Simulation summary

crystal & symmetry & theory & result \\
\hline
Cd(BrO$_{3}$)$_{2}$·2H$_{2}$O & P2$_{1}$2$_{1}$2$_{1}$ & r²SCAN+rVV10 & 4d orbital population per Cd atom (occupied states) 10; cadmium 4d band centre (filled states only, valence band top at zero) -5.59 eV; 1s orbital population per H atom (occupied states) 0.4; hydrogen 1s band centre (filled states only, valence band top at zero) -6.48 eV; 4p orbital population per Br atom (occupied states) 2.4; bromine 4p band centre (filled states only, valence band top at zero) -5.65 eV \\
LaCrIrO6 & P-31c & r²SCAN+U & 5d orbital population per La atom (occupied states) 1.0; lanthanum 5d band centre (filled states only, valence band top at zero) -3.95 eV; 4f orbital population per La atom (occupied states) 0.2; lanthanum 4f band centre (filled states only, valence band top at zero) -2.67 eV; 3d orbital population per Cr atom (occupied states) 4.0; chromium 3d band centre (filled states only, valence band top at zero) -2.48 eV \\
C$_{13}$H$_{10}$BrNO$_{2}$ & P$\bar{1}$ & r²SCAN+rVV10 & 2p orbital population per C atom (occupied states) 2.7; carbon 2p band centre (filled states only, valence band top at zero) -5.53 eV; 1s orbital population per H atom (occupied states) 0.6; hydrogen 1s band centre (filled states only, valence band top at zero) -6.77 eV; 2p orbital population per O atom (occupied states) 4.5; oxygen 2p band centre (filled states only, valence band top at zero) -5.23 eV \\
Pt$_{3}$NiCaB & Cmmm & DFT (r2SCAN) & 3d orbital population per Ni atom (occupied states) 8.8; occupied Ni 3d band center relative to the Fermi level -1.47 eV; 5d orbital population per Pt atom (occupied states) 9.0; occupied Pt 5d band center relative to the Fermi level -3.88 eV; 2p orbital population per B atom (occupied states) 2.6; occupied B 2p band center relative to the Fermi level -5.37 eV \\
Pt$_{8}$LaCaB$_{2}$ & P6/mmm & DFT (r2SCAN) & 2p orbital population per B atom (occupied states) 2.5; occupied B 2p band center relative to the Fermi level -5.23 eV \\
Au$_{5}$Mg$_{3}$ & P4/mmm & DFT (r2SCAN) & 5d orbital population per Au atom (occupied states) 9.8; occupied Au 5d band center relative to the Fermi level -4.71 eV \\
Ca2AlGe2 & C2/m & DFT (r2SCAN) & 3p orbital population per Al atom (occupied states) 2.2; occupied Al 3p band center relative to the Fermi level -4.32 eV; 4s orbital population per Ge atom (occupied states) 1.5; occupied Ge 4s band center relative to the Fermi level -8.50 eV; 4p orbital population per Ge atom (occupied states) 3.6; occupied Ge 4p band center relative to the Fermi level -2.57 eV \\
PtRhLaCa & Amm2 & DFT (r2SCAN) & 5d orbital population per Pt atom (occupied states) 9.3; occupied Pt 5d band center relative to the Fermi level -2.86 eV \\
RbI$_{4}$Br & P$\bar{1}$ & r²SCAN+rVV10 & 4p orbital population per Rb atom (occupied states) 6.0; rubidium 4p band centre (filled states only, valence band top at zero) -10.26 eV; 5p orbital population per I atom (occupied states) 5.1; iodine 5p band centre (filled states only, valence band top at zero) -1.63 eV; 4p orbital population per Br atom (occupied states) 5.3; bromine 4p band centre (filled states only, valence band top at zero) -1.96 eV \\
Au$_{2}$RhBa$_{6}$O & P2$_{1}$/c & DFT (r2SCAN) & 2p orbital population per O atom (occupied states) 5.3; occupied O 2p band center relative to the Fermi level -3.43 eV \\
Ca4Cu3Al & Pmm2 & DFT (r2SCAN) & 3d orbital population per Cu atom (occupied states) 9.8; occupied Cu 3d band center relative to the Fermi level -3.05 eV; 3p orbital population per Al atom (occupied states) 3.1; occupied Al 3p band center relative to the Fermi level -1.75 eV \\
Al$_{2}$Ta$_{3}$C & P4$_{1}$32 & DFT (r2SCAN) & 5d orbital population per Ta atom (occupied states) 4.0; occupied Ta 5d band center relative to the Fermi level -3.01 eV; 3p orbital population per Al atom (occupied states) 2.3; occupied Al 3p band center relative to the Fermi level -3.87 eV; 2p orbital population per C atom (occupied states) 3.3; occupied C 2p band center relative to the Fermi level -4.46 eV \\
BaAcF5 & C2/c & DFT (r2SCAN) & 2p orbital population per F atom (occupied states) 5.7; fluorine 2p band centre (filled states only, valence band top at zero) -1.06 eV \\
Al$_{16}$Os$_{7}$Zr$_{6}$ & Fm$\bar{3}$m & DFT (r2SCAN) & 4d orbital population per Zr atom (occupied states) 3.0; occupied Zr 4d band center relative to the Fermi level -2.15 eV; 5d orbital population per Os atom (occupied states) 7.3; occupied Os 5d band center relative to the Fermi level -2.72 eV; 3p orbital population per Al atom (occupied states) 2.2; occupied Al 3p band center relative to the Fermi level -3.81 eV \\
Zn$_{5}$Ni$_{6}$Si & Immm & DFT (r2SCAN) & 3d orbital population per Ni atom (occupied states) 9.0; occupied Ni 3d band center relative to the Fermi level -2.10 eV; 3d orbital population per Zn atom (occupied states) 10; occupied Zn 3d band center relative to the Fermi level -7.64 eV; 3p orbital population per Si atom (occupied states) 3.4; occupied Si 3p band center relative to the Fermi level -5.01 eV \\
RbAgTc2O8 & C2/m & DFT (r2SCAN) & 4p orbital population per Rb atom (occupied states) 6.0; rubidium 4p band centre (filled states only, valence band top at zero) -8.99 eV; 4d orbital population per Ag atom (occupied states) 9.8; silver 4d band centre (filled states only, valence band top at zero) -1.31 eV; 4d orbital population per Tc atom (occupied states) 4.2; technetium 4d band centre (filled states only, valence band top at zero) -5.45 eV \\